First-principles data

* interstitial H near the interface of nitrided SiO2 on Si0.75Ge0.25(110) strained to Si, 0.5 Å into the amorphous SiO2 from interface 1, bonded to 1 N at charge +1, bonded to 1 Si at charge -1: TASK (remark: one site in one model; one charge is only metastable; the H stays a proton, with its electrons on the stack's own atoms; the same calculation in HSE06 missed its lab check) trap energy ET − EV for the +1/0 transition, with respect to the Si0.75Ge0.25 valence band 1.15 eV